Tl2SiSe3 (P-1): calculated and measured properties

Density. Calculations give 6.53 g/cm³ with r2SCAN+rVV10, 6.64 g/cm³ with DFT (PBEsol), 5.934 g/cm³ with HSE06 hybrid DFT, 6.57 g/cm³ with HSEsol and 6.21 g/cm³ with r2SCAN meta-GGA. Experiment gives 6.49 g/cm³ (triclinic, X-ray density).